Relaxed structures from a DFT study of N on O's site next to interstitial Zn in ZnO (P63mc)

They can include metastable forms, forms that only their symmetry keeps from distorting, and reference structures, such as a clean host or a free molecule. Many lattices were held, and may come from another functional. Learned potentials proposed many of the starting structures, and made any amorphous part.

A supercell with the defect (1 N, 35 O and 37 Zn atoms, charge +1), relaxed in r2SCAN:
73
Lattice="1.6177 -8.4059 -5.2115 -1.6177 8.4059 -5.2115 9.7063 0 -5.2115" pbc="T T T"
O 8.057 -0.918 -13.603
Zn 9.656 -1.9 -13.092
Zn 8.061 0.965 -13.01
O 6.411 -1.931 -11.102
O 4.849 0.937 -11.075
O 6.468 3.74 -11.061
O 8.096 -4.65 -11.041
O 9.724 -1.82 -11.039
O 8.041 0.953 -11.031
O 8.065 6.56 -10.88
Zn 7.949 -0.957 -10.569
Zn 4.85 -0.914 -10.475
Zn 4.855 4.696 -10.46
Zn 6.445 -3.787 -10.422
Zn 9.705 -3.703 -10.424
Zn 1.636 -0.926 -10.361
Zn 3.276 1.878 -10.375
Zn 6.427 1.89 -10.405
Zn 8.037 4.665 -10.363
O 8.078 -6.532 -8.458
O 3.255 -3.833 -8.515
O 6.495 -3.69 -8.452
O 4.969 -0.899 -8.502
O 8.263 -0.874 -8.548
O 1.625 4.691 -8.457
O 4.849 4.659 -8.483
O 9.679 -3.717 -8.449
O -0.047 1.904 -8.439
O 3.22 1.863 -8.418
O 6.444 1.876 -8.435
O 8.091 4.631 -8.401
O 1.68 -0.982 -8.33
Zn 3.436 -1.979 -8.033
Zn 6.584 -1.822 -7.862
Zn -0.009 3.782 -7.868
Zn 4.801 6.51 -7.867
Zn 6.482 -7.486 -7.839
Zn 1.638 -4.706 -7.827
Zn 4.906 -4.665 -7.82
Zn 8.077 -4.683 -7.823
Zn 4.83 0.939 -7.788
Zn 1.57 1.027 -7.771
Zn 8.048 0.982 -7.793
Zn 3.241 3.736 -7.817
Zn 6.44 3.734 -7.795
Zn 1.594 6.557 -7.828
Zn 9.684 -1.983 -7.599
Zn 1.884 -1.01 -6.109
O 3.448 -2.019 -6.01
O 1.612 -4.652 -5.852
O 6.535 -1.846 -5.89
O -0.045 3.855 -5.89
O 4.887 -4.696 -5.85
N 1.498 0.853 -5.761
O 4.827 0.933 -5.823
O 8.062 0.96 -5.838
O 3.238 3.679 -5.848
O 1.612 6.543 -5.818
O 3.225 -7.442 -5.681
Zn -0.036 2.032 -5.355
Zn 1.645 4.652 -5.278
Zn 1.569 -6.504 -5.19
Zn 3.265 -3.798 -5.214
Zn 4.903 -0.935 -5.246
Zn 8.062 -0.87 -5.153
Zn 3.124 1.785 -5.191
Zn 6.428 1.889 -5.216
Zn 0.456 -0.173 -4.342
O 4.824 -0.942 -3.273
O 0.023 1.796 -3.256
O 3.261 1.878 -3.203
O 1.542 -0.887 -2.926
Zn 1.714 1.052 -2.396

A supercell with the defect (1 N, 35 O and 37 Zn atoms, charge +1), relaxed in HSE06:
73
Lattice="1.6177 -8.4059 -5.2115 -1.6177 8.4059 -5.2115 9.7063 0 -5.2115" pbc="T T T"
O 8.055 -0.92 -13.606
Zn 9.649 -1.905 -13.095
Zn 8.065 0.963 -13.013
O 6.409 -1.929 -11.103
O 4.852 0.939 -11.071
O 6.468 3.739 -11.059
O 8.094 -4.65 -11.042
O 9.72 -1.82 -11.036
O 8.047 0.95 -11.031
O 8.065 6.559 -10.885
Zn 7.947 -0.959 -10.572
Zn 4.849 -0.913 -10.474
Zn 4.856 4.694 -10.459
Zn 6.443 -3.787 -10.424
Zn 9.704 -3.706 -10.423
Zn 1.634 -0.925 -10.362
Zn 3.278 1.882 -10.375
Zn 6.434 1.888 -10.406
Zn 8.04 4.666 -10.368
O 8.262 -0.875 -8.551
O 8.082 -6.532 -8.457
O 3.255 -3.831 -8.511
O 6.495 -3.694 -8.452
O 4.965 -0.902 -8.501
O 1.625 4.694 -8.457
O 4.848 4.659 -8.481
O 9.681 -3.717 -8.447
O -0.044 1.905 -8.437
O 3.222 1.865 -8.417
O 6.447 1.873 -8.434
O 8.09 4.629 -8.404
O 1.674 -0.985 -8.323
Zn 3.432 -1.979 -8.026
Zn 6.576 -1.827 -7.861
Zn -0.007 3.784 -7.87
Zn 4.799 6.51 -7.869
Zn 6.486 -7.482 -7.838
Zn 1.637 -4.705 -7.827
Zn 4.905 -4.668 -7.82
Zn 8.08 -4.683 -7.823
Zn 4.831 0.938 -7.789
Zn 1.573 1.029 -7.77
Zn 8.052 0.981 -7.795
Zn 3.239 3.737 -7.815
Zn 6.44 3.732 -7.798
Zn 1.595 6.558 -7.824
Zn 9.687 -1.977 -7.606
Zn 1.866 -1.014 -6.123
O 3.437 -2.009 -6.006
O 6.532 -1.845 -5.888
O -0.043 3.855 -5.89
O 1.612 -4.651 -5.85
O 4.885 -4.692 -5.848
N 1.499 0.848 -5.758
O 4.83 0.934 -5.824
O 8.066 0.96 -5.838
O 3.235 3.681 -5.846
O 1.611 6.545 -5.812
O 3.23 -7.442 -5.682
Zn -0.03 2.033 -5.363
Zn 1.644 4.653 -5.274
Zn 1.574 -6.505 -5.189
Zn 3.265 -3.79 -5.217
Zn 4.897 -0.934 -5.245
Zn 8.062 -0.872 -5.158
Zn 3.127 1.784 -5.189
Zn 6.431 1.888 -5.218
Zn 0.455 -0.168 -4.339
O 4.824 -0.939 -3.271
O 0.027 1.793 -3.256
O 3.263 1.877 -3.198
O 1.543 -0.887 -2.932
Zn 1.717 1.046 -2.398

A supercell with the defect (1 N, 35 O and 37 Zn atoms, charge +1), relaxed in PBEsol:
73
Lattice="1.6177 -8.4059 -5.2115 -1.6177 8.4059 -5.2115 9.7063 0 -5.2115" pbc="T T T"
O 8.057 -0.917 -13.609
Zn 9.654 -1.899 -13.093
Zn 8.059 0.964 -13.013
O 6.422 -1.923 -11.099
O 4.845 0.938 -11.074
O 6.465 3.741 -11.06
O 8.095 -4.649 -11.042
O 9.731 -1.822 -11.038
O 8.035 0.958 -11.037
O 8.066 6.555 -10.883
Zn 7.96 -0.945 -10.556
Zn 4.854 -0.914 -10.476
Zn 4.854 4.696 -10.455
Zn 6.447 -3.781 -10.422
Zn 9.705 -3.704 -10.422
Zn 1.638 -0.928 -10.372
Zn 3.275 1.881 -10.373
Zn 6.423 1.891 -10.405
Zn 8.039 4.662 -10.364
O 8.074 -6.532 -8.46
O 3.253 -3.835 -8.514
O 6.491 -3.695 -8.453
O 4.967 -0.897 -8.503
O 8.251 -0.878 -8.538
O 1.621 4.691 -8.457
O 4.846 4.661 -8.479
O 9.677 -3.721 -8.448
O -0.049 1.904 -8.442
O 3.218 1.865 -8.417
O 6.443 1.876 -8.436
O 8.087 4.633 -8.402
O 1.678 -0.98 -8.339
Zn 3.44 -1.983 -8.038
Zn 6.575 -1.829 -7.858
Zn -0.011 3.78 -7.862
Zn 4.805 6.513 -7.863
Zn 6.48 -7.484 -7.837
Zn 1.634 -4.7 -7.824
Zn 4.903 -4.669 -7.817
Zn 8.075 -4.684 -7.82
Zn 4.83 0.94 -7.787
Zn 1.567 1.032 -7.773
Zn 8.05 0.979 -7.798
Zn 3.238 3.739 -7.814
Zn 6.438 3.734 -7.796
Zn 1.598 6.555 -7.827
Zn 9.672 -1.983 -7.602
Zn 1.895 -1.004 -6.14
O 3.452 -2.018 -6.012
O 6.533 -1.847 -5.888
O -0.043 3.843 -5.884
O 1.611 -4.65 -5.85
O 4.886 -4.693 -5.848
N 1.506 0.855 -5.767
O 4.826 0.936 -5.823
O 8.061 0.96 -5.84
O 3.24 3.681 -5.846
O 1.616 6.54 -5.82
O 3.225 -7.441 -5.679
Zn -0.037 2.018 -5.345
Zn 1.644 4.649 -5.276
Zn 1.567 -6.504 -5.192
Zn 3.263 -3.795 -5.214
Zn 4.905 -0.932 -5.244
Zn 8.064 -0.871 -5.159
Zn 3.126 1.788 -5.192
Zn 6.429 1.89 -5.218
Zn 0.498 -0.193 -4.353
O 4.825 -0.941 -3.272
O 0.022 1.803 -3.253
O 3.256 1.875 -3.206
O 1.541 -0.888 -2.905
Zn 1.707 1.058 -2.394

A supercell with the defect (1 N, 35 O and 37 Zn atoms, charge +1), relaxed in RPBE:
73
Lattice="1.6177 -8.4059 -5.2115 -1.6177 8.4059 -5.2115 9.7063 0 -5.2115" pbc="T T T"
O 8.059 -0.918 -13.585
Zn 9.677 -1.888 -13.081
Zn 8.064 0.967 -12.994
O 6.393 -1.951 -11.109
O 4.852 0.936 -11.08
O 6.472 3.739 -11.061
O 8.098 -4.646 -11.038
O 9.732 -1.818 -11.032
O 8.047 0.953 -11.012
O 8.067 6.57 -10.87
Zn 7.93 -0.971 -10.589
Zn 4.846 -0.914 -10.477
Zn 4.854 4.696 -10.47
Zn 6.44 -3.802 -10.414
Zn 9.706 -3.697 -10.423
Zn 1.646 -0.924 -10.361
Zn 3.276 1.87 -10.377
Zn 6.425 1.891 -10.399
Zn 8.03 4.673 -10.352
O 8.261 -0.875 -8.553
O 8.083 -6.534 -8.458
O 3.253 -3.836 -8.524
O 9.676 -3.714 -8.451
O 4.977 -0.894 -8.503
O 1.628 4.687 -8.453
O 4.845 4.652 -8.493
O 6.494 -3.689 -8.447
O -0.049 1.9 -8.442
O 3.209 1.855 -8.42
O 6.433 1.879 -8.43
O 8.09 4.637 -8.39
O 1.693 -0.977 -8.337
Zn 3.438 -1.978 -8.037
Zn 6.594 -1.818 -7.866
Zn -0.011 3.779 -7.874
Zn 4.8 6.502 -7.876
Zn 6.486 -7.486 -7.844
Zn 1.639 -4.698 -7.823
Zn 4.902 -4.665 -7.821
Zn 8.079 -4.684 -7.822
Zn 4.82 0.938 -7.783
Zn 1.562 1.014 -7.761
Zn 8.04 0.984 -7.799
Zn 3.242 3.727 -7.817
Zn 6.438 3.74 -7.793
Zn 1.597 6.558 -7.848
Zn 9.689 -1.982 -7.59
Zn 1.922 -1.005 -6.056
O 3.472 -2.036 -6.006
O 4.89 -4.703 -5.852
O 6.55 -1.845 -5.894
O -0.049 3.877 -5.895
O 1.609 -4.649 -5.849
N 1.488 0.855 -5.758
O 4.819 0.938 -5.818
O 8.056 0.961 -5.842
O 3.237 3.665 -5.849
O 1.613 6.547 -5.837
O 3.22 -7.442 -5.686
Zn 4.92 -0.932 -5.252
Zn -0.029 2.057 -5.348
Zn 1.653 4.659 -5.29
Zn 1.564 -6.506 -5.196
Zn 3.267 -3.815 -5.206
Zn 3.11 1.777 -5.188
Zn 6.425 1.892 -5.218
Zn 8.065 -0.861 -5.137
Zn 0.407 -0.174 -4.353
O 4.828 -0.939 -3.282
O 0.018 1.81 -3.254
O 3.263 1.878 -3.207
O 1.548 -0.892 -2.956
Zn 1.711 1.047 -2.407
